Formula  Functional  Hf height above the topmost atoms of the clean surface [Å]  off-site relaxation distance of hafnium [Å]  Shortest Hf–N distance [Å]  Shortest Hf–Ta distance [Å]  Bader charge on Hf [e]  max. host atom displacement [Å]
Hf substituted for one Ta atom 3.7 Å beneath the N-terminated (10-11) surface of ε-TaN  rev-vdW-DF2  -3.69  0.01  2.18  2.94  1.89  0.06